Calculated properties

ZnSn3O4 (P4mm) | rev-vdW-DF2 | hole mass (harmonic mean over directions) 0.913 m_e
Co2Ti3Al3 (Pmmm), on the lattice of Co2Cu3Al3 | DFT (PBEsol) | density of states within about 0.2 eV of the Fermi level 0.552 states/eV per atom
Li5IrO4 (C2/m) | MACE-MPA-0 (machine-learned potential) | lowest optical phonon at the zone centre (negative if imaginary) 115.2 cm⁻¹
LiBSe2 (I-42d), -1.5% uniaxial strain along [001], other dimensions held | DFT (PBEsol) | hole mass (harmonic mean over directions) 0.359 m_e | median energy of the optical transitions 5.786 eV | energy relative to the unstrained cell 1.108 meV/atom | uniaxial stress, positive in tension -0.989 GPa
Mg2CdZnS4 (Cm), P = 3 GPa | HSE06 hybrid DFT | theoretical band gap 3.40 eV
Sc2TiO (P6_3/mmc), (0001)-plane biaxial strain: +1% | r2SCAN meta-GGA | lattice constant a 3.160 Å | lattice constant c 15.07 Å | density 3.917 g/cm³ | mean distance to the nearest neighbour 2.458 Å | shortest distance from O to its first shell of neighbours 2.265 Å | longest distance from O to its first shell of neighbours 2.265 Å
Tl2RbAsF6 (Fm-3m) | DFT (PBEsol) (remark: without LO-TO splitting) | highest zone-center phonon frequency 489 cm⁻¹
TiRu3Al5 (Imm2) | WC | density of states within about 0.2 eV of the Fermi level 0.437 states/eV per atom
TaNb2Co8Al (R3m) | DFT (PBEsol) | lattice constant a 4.665 Å | lattice constant c 22.87 Å | density 10.00 g/cm³ | mean distance to the nearest neighbour 2.441 Å | shortest distance from Al to its first shell of neighbours 2.698 Å | longest distance from Al to its first shell of neighbours 2.840 Å
Sc4AuAg2Cd (R-3m) | PET-OMAD-S (machine-learned potential) (remark: without LO-TO splitting) | highest zone-center phonon frequency 214 cm⁻¹
V8Ni (I4/mmm) | MEAM (force field) | lowest optical phonon at the zone centre (negative if imaginary) 121.2 cm⁻¹
BiAlCl6 (R-3) | WC (remark: doubtful: it includes the strain energy of another functional's geometry) | formation energy -1.24 eV per atom
Pb3Zn4Se7 (Cm) | WC | theoretical smallest direct gap 1.219 eV
AuGaBrI3 (P1) | PET-OMat-S+D3(BJ) (machine-learned potential) | bulk modulus 12 GPa
Co3Ni (P6_3/mmc), uniaxial strain ∥ [1-100]: -2.4% | r2SCAN meta-GGA | net magnetic moment 1.49 μB per atom
Li3CrH6 (C2/m) | HSE06 hybrid DFT | net magnetic moment 0.30 μB per atom
BaTlO3 (Pm-3m) | DFT (PBEsol) | formation energy -1.41 eV per atom
Ga6P4SbAs (C222) | B3LYP | theoretical band gap 1.87 eV
Y2Zn2Cu (C2/m), in the unit cell of La2Zn2Cu | DFT (PBEsol) | elastic Debye temperature 225.8 K
V2Ti2S5Se3 (Pm) | rev-vdW-DF2 | formation energy -1.11 eV per atom
Pt7Mn4 (P-1) | DFT (PBEsol) (remark: not the ground state) | spin polarisation near the Fermi level 28.17 % | largest spin moment on one atom 3.648 μB
rock-salt InP (Fm-3m) | WC | elastic constant C44 26.88 GPa | Poisson's ratio (Hill average) 0.301 | longitudinal speed of sound in a polycrystal 4.790 km/s | transverse speed of sound in a polycrystal 2.557 km/s | elastic Debye temperature 310.5 K [measured: InP (F-43m): Poisson's ratio 0.36, longitudinal speed of sound 5.16 km/s; InP (sphalerite, F-43m): Debye temperature 424 K (200 K, calorimetric, from heat capacity at the stated temperature); InP (zincblende, F-43m): transverse speed of sound 3.103 km/s (300 K, one of two shear modes)]
niobium disulphide (P6_3/mmc) | r²SCAN+D3(BJ) | density 4.555 g/cm³ | mean distance to the nearest neighbour 2.470 Å | lattice constant a 3.349 Å | lattice constant c 23.58 Å | mean distance from the S site to its 3 nearest neighbours 2.470 Å [measured: NbS2 (rhombohedral, R3m): density 4.4 g/cm³ (298 K)]
Eu2AuGe (Fm-3m), [001]–[110] shear strain: +2.25% | SCAN | net magnetic moment 3.35 μB per atom